With DFT (PBEsol), we obtain for Mg3YTe4 (space group Cmmm) (+3% biaxial strain in the (001) plane) a reflectance at 589 nm of 27.07 %, a refractive index at 589 nm of 3.145, an extinction coefficient at 589 nm of 0.263, a refractive index at 193 nm of 1.182 and an extinction coefficient at 193 nm of 2.139. Calculations on intermetallic V3Ta5 (space group No. 123) with DFT (PBEsol) (remark: doubtful: two programs disagree under PBEsol) yield a reflectance at 589 nm of 45.91 %, a refractive index at 589 nm of 2.834, an extinction coefficient at 589 nm of 2.502 and an extinction coefficient at 193 nm of 2.616. With DFT (PBEsol), we obtain for intermetallic UNi4Zn (space group No. 216) ((001) in-plane biaxial strain of +0.8%) a reflectance at 589 nm of 61.15 %, a refractive index at 589 nm of 3.738, an extinction coefficient at 589 nm of 4.005, a refractive index at 193 nm of 1.321 and an extinction coefficient at 193 nm of 2.489. Calculations on intermetallic FeNiZn4Cd2 (space group No. 123) with DFT (PBEsol) yield a reflectance at 589 nm of 53.10 %, a refractive index at 589 nm of 3.182, an extinction coefficient at 589 nm of 3.106, a refractive index at 193 nm of 0.694 and an extinction coefficient at 193 nm of 2.033. With TASK, we obtain for intermetallic La2Pt4InPb3 (space group No. 115) (remark: doubtful) a reflectance at 589 nm of 56.01 % and an extinction coefficient at 589 nm of 3.247. Calculations on PdCo3GeSi3 (space group No. 146) (20 GPa) with DFT (PBEsol) yield a reflectance at 589 nm of 46.95 %, a refractive index at 589 nm of 3.905, an extinction coefficient at 589 nm of 2.320, a refractive index at 193 nm of 2.397 and an extinction coefficient at 193 nm of 2.623. With rMS-RPBEl, we obtain for VCr2 (space group P21/m) a reflectance at 589 nm of 61.28 %, a refractive index at 589 nm of 3.986, an extinction coefficient at 589 nm of 4.039, a refractive index at 193 nm of 0.680 and an extinction coefficient at 193 nm of 2.441. Calculations on ThCuPO (space group No. 129) ((110) in-plane biaxial strain of +2%) with DFT (r2SCAN) yield a reflectance at 589 nm of 41.98 %, a refractive index at 589 nm of 4.212, an extinction coefficient at 589 nm of 1.369, a refractive index at 193 nm of 2.324 and an extinction coefficient at 193 nm of 1.870.